DFT results

r²SCAN+U gives Y<sub>2</sub>ZnTiO<sub>6</sub> (No. 11) a volume of 12.8 Å^3/atom.

GGA-PBE gives HfPtSi (No. 216) a magnetic moment per atom of 0.00 μ_B/atom.

an optimally tuned hybrid (PBE-based) gives lithium potassium molybdate (No. 173) a tuned short-range Hartree–Fock exchange fraction of 29.5 % and a spread of the Wannier function used for tuning of 3.03 Å².

optB86b-vdW predicts that TlSbO<sub>3</sub> (No. 148) has an enthalpy of formation of -1.33 eV/atom.

r²SCAN gives Ba<sub>2</sub>(CO<sub>3</sub>)(TeO<sub>3</sub>) (No. 2) a magnetic moment per atom of 0.00 μ_B/atom.

r²SCAN predicts that trilithium heptaphosphide (No. 173) has an enthalpy of formation of -0.40 eV/atom.

r²SCAN predicts that LuTaN<sub>2</sub> (No. 225) has a highest magnetic moment on any atom of 0.71 μB, a magnetisation μ<sub>0M</sub> of 0.00 T and an energy change from FM to the most stable non-FM ordering of -142 meV per magnetic atom.

HSE06 predicts that BiSb(BO<sub>3</sub>)<sub>2</sub> (No. 4) has a theoretical E<sub>gap</sub> of 5.29 eV.

r²SCAN+D3 predicts that Cd<sub>3</sub>AlSbTe<sub>3</sub> (No. 160) has a magnetic moment per atom of 0.00 μ_B/atom.

HSE06 gives RbTl<sub>2</sub>GaF<sub>6</sub> (No. 225) a theoretical minimum direct band gap of 5.97 eV.

r²SCAN gives ThMn2B2 (I4/mmm) a ρ of 8.83 g/cc, a formation energy ΔE<sub>cp</sub> relative to the most competing phases of 75 meV per atom, a cohesive energy of 5.26 eV/atom and a D(E<sub>F</sub>) of 0.73 per eV per atom.

r²SCAN predicts that CaVOS<sub>2</sub> (No. 2) has an enthalpy of formation of -2.02 eV/atom.

r²SCAN+rVV10 gives palladium(II) chloride (No. 137) a magnetic moment per atom of 0.00 μ_B/atom.

HSE06 gives Na<sub>2</sub>PdP<sub>2</sub> (No. 61) a theoretical E<sub>gap</sub> of 0.17 eV.

r²SCAN gives Ba<sub>2</sub>ReO<sub>4</sub> (No. 139) an enthalpy of formation of -2.50 eV/atom.

HSE06 gives La2ZnPtO6 (R-3) a magnetic moment per atom of 0.00 μ_B/atom.

r²SCAN+rVV10 predicts that Ag<sub>2</sub>HgO<sub>2</sub> (No. 15) (no spin) has a bulk elastic modulus of 56 GPa.

r²SCAN predicts that FeAs<sub>4</sub> (No. 12) has a magnetic moment per atom of 0.00 μ_B/atom.

rev-vdW-DF2 gives herzenbergite (tin monosulfide) a ρ of 5.13 g/cc and a formation energy ΔE<sub>cp</sub> relative to the most competing phases of 6 meV per atom. In the lab, it shows a density of 5.197 g/cm³ (herzenbergite, GeS type, 298 K, X-ray diffraction).

r²SCAN+rVV10 predicts that KPdAlBr6 (P21/m) has a ρ of 3.54 g/cc, a formation energy ΔE<sub>cp</sub> relative to the most competing phases of 58 meV per atom and a cohesive energy of 3.12 eV/atom.

r²SCAN predicts that La2CuRuO6 (P21/m) (remark: the magnetic order is undecided) has a magnetic moment per atom of 0.00 μ_B/atom.

r²SCAN gives Gd<sub>4</sub>ScN<sub>5</sub> (No. 166) a bulk elastic modulus of 166 GPa.

r²SCAN+U predicts that RbBa<sub>2</sub>Cr<sub>2</sub>F<sub>11</sub> (No. 139) has a magnetic moment per atom of 0.00 μ_B/atom.

GGA-PBE gives CsCl-type LiPd an enthalpy of formation of -0.42 eV/atom.